Calculated properties

5-layer stack of WS2 in AbA BcB CbC AcA CaC stacking, bottom-up stacking notation, uppercase anions; r2SCAN+rVV10 (remark: not checked against measurements); vacuum-aligned CBM at fractional position 0.53 along Γ→K (top-side vacuum reference): -4.051 eV; wavefunction weight on layer 1 from the bottom at the conduction band edge Ec: 6 %; wavefunction weight on layer 2 from the bottom at the conduction band edge Ec: 16 %; wavefunction weight on layer 3 from the bottom at the conduction band edge Ec: 26 %; wavefunction weight on layer 4 from the bottom at the conduction band edge Ec: 35 %; wavefunction weight on layer 5 from the bottom at the conduction band edge Ec: 17 %
5-layer stack of BN in Ab Ca Bc Cb Bc stacking, bottom-up stacking notation, uppercase anions; r2SCAN+rVV10 (remark: not checked against measurements); conduction band minimum at M relative to the top vacuum level: -1.293 eV; wavefunction weight on layer 1 from the bottom at the conduction band edge Ec: 28 %; wavefunction weight on layer 2 from the bottom at the conduction band edge Ec: 34 %; wavefunction weight on layer 3 from the bottom at the conduction band edge Ec: 25 %; wavefunction weight on layer 4 from the bottom at the conduction band edge Ec: 11 %; wavefunction weight on layer 5 from the bottom at the conduction band edge Ec: 2 %
5L MoS2 (AbA BcB AbA BaB AcA), bottom-up stacking notation, uppercase anions; r2SCAN+rVV10 (remark: not checked against measurements); vacuum-aligned CBM at fractional position 0.53 along Γ→K (top-side vacuum reference): -4.445 eV; wavefunction weight on layer 1 from the bottom at the conduction band edge Ec: 6 %; wavefunction weight on layer 2 from the bottom at the conduction band edge Ec: 15 %; wavefunction weight on layer 3 from the bottom at the conduction band edge Ec: 38 %; wavefunction weight on layer 4 from the bottom at the conduction band edge Ec: 33 %; wavefunction weight on layer 5 from the bottom at the conduction band edge Ec: 8 %